Compound; Symmetry; Theory; Near-Fermi-level density of states (DOS, window half-width ≈ 0.4 eV) [states/eV per atom]
TiPt5P; P4/mmm; DFT-LDA; 0.646